{"compound": "β-Si3N4", "space_group": "P63/m", "system": "B on Si's site next to Si on N's site, charge +2, C1 symmetry, local vibrational mode: the highest of 2, mainly a stretch of N-B", "method": "r2SCAN", "isotope shift of the harmonic wavenumber (¹⁰B in place of ¹¹B at the defect's B) [cm-1]": 35.5, "isotope shift of the harmonic wavenumber (¹⁵N in place of ¹⁴N at an N 1.44 Å from the defect's B) [cm-1]": -11.5}
{"compound": "conversion of HF and GeCl(OH)2(OGeH3) to GeH3(OH) and GeFCl(OH)2 in an aqueous medium", "system": "undissociated solutes at 1 mol L⁻¹ in pure water, no explicit solvent molecules", "method": "LC-ωPBE-D3(BJ)/SMD//B3LYP-D4", "remark": "checked against only a few measurements; the continuum hydrates HF too weakly", "Gibbs energy of reaction at 25 °C [kJ/mol]": -17.2}
{"compound": "monoclinic zirconium(IV) oxide", "system": "Cl–N complex (Cl_O–N_O), defect charge 0, O sites with CN = 3 (host O–Zr 2.05–2.16 Å) and CN = 4 (host O–Zr 2.15–2.27 Å)", "method": "r2SCAN", "Bader charge of O (one atom 4.5 Å from the defect's centre) [e]": -1.35, "Bader charge of O (one atom 4.7 Å from the defect's centre) [e]": -1.35, "Bader charge of O (one atom 5.3 Å from the defect's centre) [e]": -1.34}
{"compound": "clean ruthenium (0001) surface", "system": "reaction Ru(tmm)(CO)3 → Ru(tmm)(CO)2* + CO* (Ru(tmm)(CO)3 = tricarbonyl(trimethylenemethane)ruthenium) at a full inhibitor layer of pentanenitrile (bound by BuCN → C5H8N* + ½ H2; 2.5 per nm²), less one molecule per cell,, 10 Pa gas pressure, 1.57 nm² cell", "method": "transition-state theory on optB88-vdW//r2SCAN+rVV10", "remark": "not checked against measurements; a higher saddle may lie on the way; an unconfirmed saddle; the inhibitors move aside, over an unknown barrier; with estimated vibrations", "log10 of the rate constant of the reaction from the adsorbed state in s⁻¹ (250 °C)": 10.1}
{"compound": "quartz (silicon(IV) oxide)", "space_group": "P3221, #154", "system": "C–C complex (C_O–C_Si), charge +1, C1 symmetry, local vibrational mode: the highest of 3", "method": "HSE06 at r2SCAN's lattice", "remark": "its lab check passed, but had no case like this", "harmonic wavenumber [cm-1]": 1559}
{"compound": "O vacancy near the monoclinic-HfO2(001)/amorphous-SiO2 interface", "system": "0.2 Å into the monoclinic HfO2 from interface 1, total charge 0, reaction: the O vacancy + H2 → 2 H on its cations", "method": "HSE06 + transition-state theory with a kT/h prefactor", "remark": "one path at one site in one model; not checked against measurements", "log10 of the zero-point-corrected forward rate per second (at 125 °C)": 1.8, "log10 of the zero-point-corrected forward rate per second (at 400 °C)": 6.6, "log10 of the zero-point-corrected reverse rate per second (at 125 °C)": -7.8, "log10 of the zero-point-corrected reverse rate per second (at 400 °C)": 0.9}
{"compound": "surface step NH3* + F* → NH2* + HF* on the Al/Ni-terminated (110) face of NiAl", "method": "harmonic transition-state theory on rev-vdW-DF2", "remark": "this method missed its lab check on barriers", "log10 of the forward rate constant in s⁻¹ (200 °C, per site at unit coverages)": -1.6, "log10 of the forward rate constant in s⁻¹ (300 °C, per site at unit coverages)": 0.6, "log10 of the forward rate constant in s⁻¹ (400 °C, per site at unit coverages)": 2.1, "log10 of the backward rate constant in s⁻¹ (300 °C, per site at unit coverages)": 10.5}
{"compound": "o-Hf0.75Zr0.25O2 (Pca2₁, polar) with 4.69% of O sites vacant and uncompensated", "system": "zero stress, single Hf24Zr8O61 SQS, single domain, axis 1 ∥ long axis, axis 3 ∥ P (fluorite reference)", "method": "LDA", "remark": "not checked against measurements", "elastic constant C11 [GPa]": 401, "elastic constant C22 [GPa]": 389, "elastic constant C33 [GPa]": 355, "elastic constant C23 [GPa]": 132, "elastic constant C13 [GPa]": 131, "elastic constant C12 [GPa]": 169}
{"compound": "gas-phase reaction IrCp(vtms)(CO) → IrCp(CO) + SiMe3(vinyl)", "system": "vtms: vinyltrimethylsilane", "method": "a collision-limit estimate on r2SCAN-D4//PBE0-D3(BJ)", "remark": "not checked against measurements; a ground state's spin is unsure", "log10 of an upper bound on the high-pressure rate constant in s⁻¹ (200 °C)": -6.6, "log10 of an upper bound on the high-pressure rate constant in s⁻¹ (300 °C)": -1.7, "log10 of an upper bound on the high-pressure rate constant in s⁻¹ (400 °C)": 1.6}
{"compound": "CH3CNCH3* dissociation to CH3NCCH2* + H* on the Al3Sc(111) surface exposing both Al and Sc", "method": "harmonic transition-state theory on optB88-vdW//rev-vdW-DF2", "remark": "the same calculation in rev-vdW-DF2 missed its lab check on barriers", "log10 of the forward rate constant in s⁻¹ (200 °C)": 5.1, "log10 of the forward rate constant in s⁻¹ (300 °C)": 6.4, "log10 of the forward rate constant in s⁻¹ (400 °C)": 7.4, "log10 of the backward rate constant in s⁻¹ (300 °C, per site at unit coverages)": 5.7}
{"compound": "LiNi2Si", "space_group": "Fm-3m, #225", "system": "geometry optimized at the r²SCAN level", "method": "PBEsol", "ballistic conductance per area (across the (001) plane) [×10¹⁵ S/m²]": 1.16, "ballistic conductance per area (across the (110) plane) [×10¹⁵ S/m²]": 1.19, "ballistic conductance per area (across the (111) plane) [×10¹⁵ S/m²]": 1.23}
{"compound": "a stack of MoSe2, MoSe2 and WSe2 (bottom to top) in AbA BaB AcA stacking", "system": "sites lettered from the bottom, anions in capitals, strained to a common lattice", "method": "HSE06 on r2SCAN+rVV10 geometries", "remark": "not checked against measurements", "valence band maximum relative to the vacuum above (at Γ) [eV]": -5.445, "share of the valence band maximum on layer 1 from the bottom [%]": 10, "share of the valence band maximum on layer 2 from the bottom [%]": 49, "share of the valence band maximum on layer 3 from the bottom [%]": 41, "conduction band minimum relative to the vacuum above (at 0.56 of the way from Γ to K) [eV]": -3.844, "share of the conduction band minimum on layer 1 from the bottom [%]": 41}
{"compound": "perovskite SrTiO3", "system": "(001) film at -3% biaxial strain, space group I4cm, pseudocubic axes a ≤ b, single domain at 0 K and fixed strain", "method": "LDA", "remark": "the same calculation in r2SCAN+rVV10 missed its lab check; the cell is polar, so this may be a frozen ferroelectric's response; r2SCAN+rVV10 missed a lab check of how strain shifts anatase's soft mode; omits the quantum motion that keeps real SrTiO3 non-polar", "polarization induced by 1 MV/cm (normal to the film, in the softer sense) [μC/cm²]": 5.06, "energy density stored at 1 MV/cm (normal to the film, in the softer sense) [J/cm³]": 2.72}
{"compound": "carborundum", "space_group": "P63mc, #186", "system": "interstitial H at the (4,1) stacking fault on the (0001) plane, polytype 4H, Zhdanov indices listed towards the silicon face, defect charge +1, with respect to its most favourable bulk site on whichever side of the polar fault is lower in energy", "method": "r2SCAN (VASP)", "remark": "not checked against measurements; uncertain by about 0.005 eV from the potential step across the fault", "site energy (4.6 Å from the fault's middle towards the cation face, beside 1 C) [eV]": 0.129, "site energy (8.3 Å from the fault's middle towards the cation face, beside 1 C) [eV]": 0.096, "site energy (8.5 Å from the fault's middle towards the anion face, beside 1 C) [eV]": 0.002, "site energy (10.5 Å from the fault's middle towards the anion face, beside 1 C) [eV]": 0.009}
{"compound": "gas-phase dissociation TeMe(vinyl) → Te(vinyl) + CH3", "method": "ωB97M-V//ωB97X-D3(BJ)", "remark": "not checked against measurements", "bond dissociation energy at 0 K [eV]": 2.20}
{"compound": "a Si vacancy near the interface of SiO2 on Si0.75Ge0.25(001) strained to Si", "system": "2.0 Å into the Si0.75Ge0.25 from interface 2, at a site bonded to 4 Si", "method": "HSE06", "remark": "one site in one model; the defect moves or rebonds away from this site; this method missed its lab check", "isotropic Si-29 hyperfine coupling of the atom with the most spin (charge state -1) [MHz]": -178.8}
{"compound": "Ta2N", "space_group": "P-31m", "system": "interstitial F, most stable site, F next to 4 Ta and 3 N, F taken from F2 gas", "method": "r2SCAN+rVV10 on rescaled r2SCAN geometries", "remark": "not checked against measurements", "solution energy (without zero-point energy) [eV]": -0.53, "solution energy (with zero-point energy from r2SCAN) [eV]": -0.47}
{"compound": "single-atom Al adsorbate on the Rh(111) facet", "method": "rev-vdW-DF2", "remark": "this method missed its lab check", "formation energy (against Al(s)) [eV]": -1.11}
{"compound": "HfO2 (Pca2₁)", "system": "film orientation (001), biaxial strain +1%, switching mode uniform, path via tetragonal", "method": "PBEsol", "remark": "not checked against measurements", "switching barrier [meV per formula unit]": 82.4, "spontaneous polarization (half the charge switched along c) [μC/cm²]": 51.1}
{"compound": "O dangling bond (backed by one Si) near the interface of SiO2 on Si(001)", "system": "3.8 Å into the amorphous SiO2 from interface 1, total charge 0, reaction: O-H + H′2 → O-H′ + HH′", "method": "HISS", "remark": "one path at one site in one model; the same calculation in HSE06 missed its lab check", "reverse barrier [eV]": 3.08}
{"compound": "the gas-phase reaction Zr(MeCp)2Me(OMe) + H2O → Zr(MeCp)2(OH)(OMe) + CH4", "method": "transition-state theory on CCSD(T)//PBE0-D3(BJ)", "remark": "not checked against measurements; the barrier from the reactants' complex may be much higher", "log10 of the rate per molecule in s⁻¹ under 100 Pa of the co-reactant (200 °C)": -3.9, "log10 of the rate per molecule in s⁻¹ under 100 Pa of the co-reactant (300 °C)": -2.9, "log10 of the rate per molecule in s⁻¹ under 100 Pa of the co-reactant (400 °C)": -2.1}
{"compound": "O vacancy near where SiO2 meets the (11-20) face of 4H-SiC", "system": "d = 4.7 Å from interface 2 into a-SiO2, local coordination 2 × Si", "method": "HSE06", "remark": "one site in one model; this method missed its lab check", "isotropic Si-29 hyperfine coupling of the atom with the most spin (charge state +1) [MHz]": -1122.3}
{"compound": "reaction Ti(N(CH3)2)* → Ti(CH3NCH2)* + H* on Si-terminated C49-TiSi2(021) (axes a < c < b)", "method": "RPBE//rev-vdW-DF2", "remark": "this method puts whole depositions too far uphill", "reaction energy (each species adsorbed separately) [eV]": 0.33}
{"compound": "amorphous indium gallium zinc oxide with an atomic ratio of In:Ga:Zn = 1:1:2", "system": "O atom (neighbours Ga at 1.88 Å (which has 4 O), In at 2.05 Å (5 O), In at 2.18 Å (4 O); 2.8 Å from the defect) at an O vacancy (charge +1; the missing O was bonded to 3 In and 1 Zn; nearest metals Zn at 1.9 Å, In at 2.1 Å, In at 2.4 Å, In at 2.7 Å and Zn at 3.6 Å)", "method": "HSE06 on r2SCAN geometries", "remark": "not checked against measurements; a learned potential made the glass; it may ionize in a larger cell; this form is never the stable one in HSE06", "isotropic ¹⁷O hyperfine coupling [MHz]": -134, "principal ¹⁷O hyperfine value (smallest in size) [MHz]": -124, "principal ¹⁷O hyperfine value (middle in size) [MHz]": -124, "principal ¹⁷O hyperfine value (largest in size) [MHz]": -156}
{"compound": "the gas-phase dissociative electron attachment e⁻ + GeCl(NMe2) → GeCl⁻ + NMe2", "method": "B2GP-PLYP-D3(BJ)//ωB97X-D3(BJ)", "remark": "not checked against measurements", "thermochemical threshold energy at 0 K [eV]": 2.17}
{"compound": "clean copper (111) surface", "system": "reaction CH3O3S* + H2O → MeSO3H + OH* at a full inhibitor layer of methanesulfonic acid (bound by MeSO3H → CH3SO3* + ½ H2; 5.4 per nm²), A = 1.48 nm² per cell", "method": "RPBE//r2SCAN+rVV10", "remark": "r2SCAN+rVV10 missed its lab check on layers' densities and losses; includes a rearrangement of the surface; other bonds change too", "activation barrier (from the adsorbed state) [eV]": -0.09}
{"compound": "(10-10) surface of AlN with one NH2 group on each outermost aluminum atom and one hydrogen atom on each outermost nitrogen atom", "system": "reaction NH2* + aniline → NHPh* + NH3 (surface group's replacement), in-plane supercell area of 0.93 nm²", "method": "HSE06-D3(BJ)//r2SCAN+rVV10", "remark": "not checked against measurements; a lower path may exist; includes a rearrangement after desorption", "overall barrier (largest rise from any state to a later one, desorption included) [eV]": 1.57}
{"compound": "a parallel bilayer of InSe in AbbA AbbA stacking", "system": "at -4% biaxial strain, sites lettered from the bottom, anions in capitals", "method": "optB86b-vdW", "remark": "not checked against measurements; sensitive to the choice of valence shells", "energy relative to AbbA BccB stacking [meV per unit cell]": 75.25, "interlayer spacing between the facing atomic planes [Å]": 3.739}
{"compound": "Si(NH2)(OH)2-N(SiH3)2 + H3O⁺ acid hydrolysis reaction in water (Si–N cleavage, silicon nitride cluster model)", "system": "associative pathway, 3 additional explicit waters, etchant concentration 1 mol/L", "method": "PBE0-D3(BJ)/SMD//B3LYP-D4", "remark": "this method missed its lab check; in ωB97M-V/SMD it lies below a neighboring minimum, so is no barrier from that side", "Gibbs energy of the second transition state relative to the separated reactants (H transfer, 25 °C) [kJ/mol]": 1.4}
{"compound": "As on P's site in free-standing monolayer phosphorene", "method": "rev-vdW-DF2", "most stable charge with Fermi level in mid gap [e]": 0.00}
{"compound": "gallium mononitride", "space_group": "P63mc, #186", "system": "wurtzite-type, sheared along [0001] on (10-10) with the remaining stresses relaxed to zero", "method": "r2SCAN", "remark": "past the first instability in r2SCAN", "volume change (at 35% shear strain) [%]": -1.8, "volume change (at 36.8% shear strain) [%]": -2.1}
{"compound": "polar Pca2₁ ZrO2 with cation-site fractions of 3.12% Ca and 3.12% Mo", "system": "σ = 0, Zr30CaMoO64 SQS (one configuration), homogeneous P reversal through Pbcm, O anions traversing the metal planes", "method": "PBEsol", "remark": "the same calculation in r2SCAN+rVV10 missed its lab check; real films switch at far lower fields", "intrinsic coercive field from the path's steepest slope (forward) [MV/cm]": 14.9, "intrinsic coercive field from the path's steepest slope (backward) [MV/cm]": 15.5}